Calculated properties

ZnKAs (P-6m2, no. 187) by r2SCAN+rVV10 -> calculated widest gap near the Fermi level 0.745 eV, calculated gap between filled and empty levels 0.745 eV
ordered Mg<sub>0.5</sub>Cd<sub>0.5</sub>S<sub>0.75</sub>Se<sub>0.25</sub> (Cmmm, no. 65), neutral V<sub>S</sub> defect (next to 4 Cd and 2 Mg), 32-atom supercell by r2SCAN -> calculated widest gap near the Fermi level 0.745 eV, calculated gap between filled and empty levels 0.745 eV
BiSr<sub>4</sub>Br<sub>5</sub> (C2/m, no. 12), neutral V<sub>Br</sub> defect (site 2 of 3), 30-atom supercell by GW (G₀W₀@r2SCAN) -> calculated widest gap near the Fermi level 1.428 eV, calculated gap between filled and empty levels 1.428 eV
Cd3ZnSn2O8 (Imm2), Ga substituting for Sn, 1 in 4 by HSE06 -> calculated widest gap near the Fermi level 1.456 eV, calculated gap between filled and empty levels 0.000 eV, net spin moment of the cell 1 μB, largest spin moment on one atom 0.185 μB
ZnSr<sub>2</sub>Te<sub>2</sub>F<sub>2</sub> (P-4m2, no. 115), Co<sub>Zn</sub> defect, on 1 of 4 sublattice sites by r2SCAN+rVV10 -> calculated widest gap near the Fermi level 0.875 eV, calculated gap between filled and empty levels 0.875 eV
Ca3NbN3 (Cmcm) by LDA -> calculated widest gap near the Fermi level 0.443 eV, calculated gap between filled and empty levels 0.443 eV
Tl2PbZrS4 (C2/c) by DD-r2SCANH -> calculated widest gap near the Fermi level 1.700 eV, calculated gap between filled and empty levels 1.700 eV
ZnTe (F-43m), Ge substituting for Te, 1 in 16 by HSE06 -> calculated widest gap near the Fermi level 1.798 eV, calculated gap between filled and empty levels 0.000 eV [experiment: undoped ZnTe (zinc blende, F-43m): band gap 2.25 eV]